{"formula": "V_O near the a-ZrO₂/a-Al₂O₃ interface", "case": "distance to interface 1 = 5.7 Å, in a-ZrO₂, Zr coordination number 3", "xc": "TASK", "remark": "one site in one model; the glass itself may hold the carrier; a lower structure may be missing; the same calculation in HSE06 missed its lab check", "E(+2/+1) − EV, with EV of amorphous ZrO₂ [eV]": 3.96}